Computed values

[LAK on r²SCAN geometries] InGaZnO4 with an amorphous structure, O atom (bonded to 1 Ga and 2 Zn; 3.40 Å from the defect) at an O vacancy holding one H (charge +1; as H on metal; the missing O was bonded to 1 Ga and 2 Zn; nearest metals Zn at 1.8 Å, Zn at 2.6 Å, Ga at 3.5 Å, Zn at 3.6 Å and Zn at 3.6 Å) (remark: such values missed their lab check; a learned potential made the glass; includes a lasting rearrangement of the glass): NQCC C_Q for ¹⁷O = 4.04 MHz